DFT results

amorphous AlF3 (a-AlF3), reaction Al* + 3 F* + 3 C2H6(g) → Al vacancy + Al(C2H5)3(g) + 3 HF(g) at a top Al atom (originally bonded to 5 F), 1.39 nm² cell by RPBE//r2SCAN+rVV10 (remark: r2SCAN+rVV10 missed its lab check on which materials etch; one site of one small amorphous model) → energy change of the overall reaction per etched atom 8.42 eV
Nb on W's site beside N on S's site in free-standing monolayer 2H-WS2 by HSE06 (remark: such sites, shapes and spins missed their lab check) → Bader net charge on niobium in charge state -2 1.79 e, dNN(N–W), q = -2 1.99 Å, Bader net charge on nitrogen in charge state -2 -1.33 e
ruthenium monosilicide (Pm-3m, no. 221), vacancies created by randomly removing Si atoms, 6.1 per 100 lattice sites, or 12% of the Si sites by r2SCAN on PBEsol geometries → N(EF) 0.40 states/(eV atom)
amorphous SiO2 with one OH group to six Si (modelled as Si36O75H6), one triplet O2 molecule, at one cell's bottleneck, in a ring of 10 Si and 10 O atoms, centred 2.28 Å from the nearest atom of the undisturbed glass, closest contact O to O 2.58 Å by r2SCAN+rVV10 (remark: the glass is a bond-switching model; the search can miss sites where the gas takes an electron or reacts) → hop distance over the barrier 2.6 Å, largest net host-atom displacement for the hop across the barrier 0.7 Å, ΔE‡ for that one hop from the shallower to the deeper site (coarser settings) 0.10 eV, diffusion barrier of that individual hop from its more stable site, with coarser settings 0.22 eV
Ta(C2H5)(CH3)3Cl* → Ta(C2H4)(CH3)3Cl* + H* on the Al-terminated Al3Ta(110) surface by optB88-vdW//rev-vdW-DF2 (remark: the same calculation in rev-vdW-DF2 missed its lab check; the barrier may be far too high, as the path may not begin at the reactant's lowest pose; further bonds break past the saddle) → activation barrier relative to the adsorbed reactant 0.88 eV
the reaction SiHCl* → SiH* + Cl* on Si-terminated MnP-type RhSi(011) (axes b < a < c) by harmonic transition-state theory on rev-vdW-DF2 (remark: this method missed its lab check on barriers) → log10 of the rate constant of the forward reaction in s⁻¹ at 200 °C 9.6, log10 of the rate constant of the forward reaction in s⁻¹ at 300 °C 10.1, log10 of the rate constant of the forward reaction in s⁻¹ at 400 °C 10.5, log10(k_rev/s⁻¹) at 300 °C, per site at unit coverages 9.6
bare NiSi(010), in the setting Pnma, whose b is the shortest axis, C atom (bonded to 3 H and N; one of 3 alike) of intact adsorbed AlH3(NMe3), coverage 0.89 per nm² by r2SCAN on r2SCAN+rVV10 geometries (remark: the thin slab distorts; the surface is metastable, as it has a lower form; at best metastable, as a reacted form is lower) → initial-state Bader charge of C (no core hole) 0.21 e, difference between the highest and lowest initial-state C 1s shifts of like atoms 0.13 eV
GeHfRu (P-62m, no. 189), r2SCAN structure by r2SCAN + Boltzmann transport with a constant mean free path (remark: this method missed its lab check; so anisotropic that a polycrystal's value can lie far from the mean) → effective carrier density derived from the magnitude of the averaged Hall coefficient at 295 K 0.703 ×10²² cm⁻³
Ga2O3 in non-crystalline form, reaction Ga-O + H2O → Ga-OH + H-O of one molecule with one Ga-O bond, at one 1.79 Å bond picked for a low product, with the attacked Ga bonded to 4 O, and the leaving O to 2 Ga at an angle of 103° to the bond by transition-state theory on r2SCAN+rVV10 (remark: not checked against measurements; a learned potential made the glass; other bonds change too; the search is unsure in glasses with a metal; the attacked bond doesn't fully break; no tunnelling or back reaction) → base-10 logarithm of the per-bond reaction rate in s⁻¹ under equilibrium with the gas phase (p = 1 bar, T = 400 °C) 8.3, base-10 logarithm of the per-bond reaction rate in s⁻¹ under equilibrium with the gas phase (p = 1 bar, T = 900 °C) 7.2
Si2H6(ads) → SiH3SiH2(ads) + H(ads) on tetragonal MoSi2(112) (Si termination, Si precoverage 16.9 nm⁻²), 1.24 nm² cell by harmonic transition-state theory on r2SCAN+rVV10//rev-vdW-DF2 (remark: the same calculation in rev-vdW-DF2 missed its lab check on clean surfaces' barriers; the layer has a lower arrangement that the search missed; the surface itself rearranges; counts from the reactant's rearranged layer) → log10 of the reactive sticking coefficient at 300 °C -2.5
the Σ77 (8-23)[11-2] symmetric tilt grain boundary in bcc W by PBEsol + SOC + Landauer transport (remark: the same calculation in r2SCAN missed its lab check) → RA product 1.73 fΩ m², mean reflection coefficient for electrons 58.0 %, area-normalized Landauer conductance 0.3354 ×10¹⁵ S/m²
gaseous NbCl4(NCO) by PBE0-D3(BJ) → magnitude of the dipole moment 0.27 D, highest occupied molecular orbital eigenvalue, ε_HOMO -9.08 eV, computed energy difference between the LUMO and the HOMO 4.90 eV, ZPE 49.7 kJ mol⁻¹, S⦵(298 K) 433 J/(mol K), wavenumber of the strongest IR-active mode in the harmonic approximation 2327 cm^-1